{"formula": "Pd2BaS4", "sg": "#11", "case": "+0.8% biaxial strain in the (001) plane", "xc": "DFT-r2SCAN", "longest distance from Pd to its first shell of neighbours [Å]": 2.347, "strain normal to the (001) plane [%]": -0.941}
{"formula": "Co3PdNi4", "sg": "C2/m", "case": "+2% biaxial strain in the (100) plane", "xc": "DFT-PBEsol", "longest distance from Pd to its first shell of neighbours [Å]": 2.587, "strain normal to the (100) plane [%]": -2.278}
{"formula": "Bi4AuPd5", "sg": "#71", "case": "at 4 GPa", "xc": "DFT-r2SCAN", "longest distance from Pd to its first shell of neighbours [Å]": 2.885, "change in volume [%]": -3.581}
{"formula": "PdZr2Si2", "sg": "#71", "case": "at 3 GPa", "xc": "DFT-r2SCAN", "longest distance from Pd to its first shell of neighbours [Å]": 2.423, "change in volume [%]": -1.784}
{"formula": "PdSe2", "sg": "#14", "case": "-3% biaxial strain in the (010) plane", "xc": "rVV10", "longest distance from Pd to its first shell of neighbours [Å]": 2.533, "strain normal to the (010) plane [%]": 1.623}
{"formula": "PdTaTe4", "sg": "#8", "case": "-0.5% biaxial strain in the (100) plane", "xc": "r2SCAN+rVV10", "longest distance from Pd to its first shell of neighbours [Å]": 3.167, "strain normal to the (100) plane [%]": 0.646}
{"formula": "MnP-type PdGe", "sg": "Pnma", "case": "-2.4% biaxial strain in the (001) plane", "xc": "DFT-r2SCAN", "longest distance from Pd to its first shell of neighbours [Å]": 3.008, "strain normal to the (001) plane [%]": 2.750}
{"formula": "Nb2PdTe6", "sg": "#12", "case": "-4.5% uniaxial strain along [010]", "xc": "r2SCAN+rVV10", "longest distance from Pd to its first shell of neighbours [Å]": 2.650, "mean transverse strain [%]": 1.007}
{"formula": "PdMo", "sg": "#51", "case": "+1.5% biaxial strain in the (100) plane", "xc": "DFT-r2SCAN", "longest distance from Pd to its first shell of neighbours [Å]": 2.879, "strain normal to the (100) plane [%]": -0.947}
{"formula": "PbSnPd4YMg", "sg": "#12", "case": "at 10 GPa", "xc": "DFT-r2SCAN", "longest distance from Pd to its first shell of neighbours [Å]": 3.447, "change in volume [%]": -7.226}
{"formula": "Ni2PdHfSi4", "sg": "#6", "case": "+2.4% uniaxial strain along [001]", "xc": "DFT-PBEsol", "longest distance from Pd to its first shell of neighbours [Å]": 3.182, "mean transverse strain [%]": -1.130}
{"formula": "Pd5Ru", "sg": "#12", "case": "+0.8% uniaxial strain along [100]", "xc": "DFT-r2SCAN", "longest distance from Pd to its first shell of neighbours [Å]": 2.795, "mean transverse strain [%]": -0.265}
{"formula": "Pd3Pt2CoMn2", "sg": "#38", "case": "at 20 GPa", "xc": "DFT-PBEsol", "longest distance from Pd to its first shell of neighbours [Å]": 2.700, "change in volume [%]": -8.234}
{"formula": "HgInPd10Se2", "sg": "#139", "xc": "DFT-r2SCAN", "remark": "doubtful", "longest distance from Pd to its first shell of neighbours [Å]": 3.081}
{"formula": "Pd5Mn", "sg": "#38", "case": "+0.75% uniaxial strain along [100]", "xc": "DFT-PBEsol", "longest distance from Pd to its first shell of neighbours [Å]": 2.752, "mean transverse strain [%]": -0.234}
{"formula": "InPdV2Nb2", "sg": "#35", "case": "-2.4% uniaxial strain along [010]", "xc": "DFT-r2SCAN", "longest distance from Pd to its first shell of neighbours [Å]": 3.391, "mean transverse strain [%]": 0.749}